DFT results

- PtCu7Zn4 in P-1: DFT-r2SCAN D(E_F) with spin-orbit interaction 0.31 per eV per atom, SOC-corrected cohesive energy 3.32 eV/atom